* ordered Cs₀.₅K₀.₅F in P4/mmm: PBE+D3(BJ) (remark: doubtful: the cell and its end members may not have kept one structure) ΔE_mix vs. Fm3̄m CsF and Fm3̄m KF 61.43 meV per atom
* gold: DFT-r2SCAN average DOS within approximately ±0.2 eV of the Fermi level 0.270 states/eV per atom, average band velocity magnitude at EF 14.26 10⁵ m/s, G_Hill 18.38 GPa, Young's modulus E in the Hill approximation 53.02 GPa, C11 168.8 GPa, C12 147.1 GPa [lab value: shear modulus 28.5 GPa (polycrystal, hard-drawn), Young's modulus 81 GPa (fcc), C11 186 GPa (fcc), C12 157 GPa (fcc, single crystal, 298 K)]
* hcp Hf in P63/mmc: DFT-PBEsol phonon-limited basal-plane resistivity at 300 K 30.66 micro-ohm cm, phonon-limited resistivity along the c axis at 300 K 27.98 micro-ohm cm, electron-phonon interaction constant lambda 0.412, electronic MFP λe (T = 300 K) 5.074 nm [lab value: resistivity 32 μΩ cm (hexagonal, single crystal, in the basal plane, 273 K), resistivity 32.7 μΩ cm (hexagonal, single crystal, along c, 273 K), electron–phonon coupling constant 0.34 (by McMillan's formula)]
* titanium(III) nitride: DFT-PBEsol average DOS within approximately ±0.2 eV of the Fermi level 0.401 states/eV per atom, average band velocity magnitude at EF 7.356 10⁵ m/s, unscreened plasma energy averaged over polarisation directions 7.913 eV, direction-averaged resistivity scaling figure of merit (ρ0λ) 5.957 10⁻¹⁶ Ω m² [lab value: plasma energy 7 eV]